Simulation summary

According to r2SCAN, Zn interstitial at the P-core 30° Shockley partial dislocation in cubic gallium phosphide GaP in F-43m, cubic (Burgers vector 1/6⟨112⟩, line along ⟨110⟩, glide plane (111), core structure: glide set, with its core atoms paired along the line, one defect per 15.4 Å of line) has a dNN(Zn), bulk, q = +2 of 2.40 angstrom and a q_Löwdin(Zn), bulk, defect charge +2 of 1.44 e.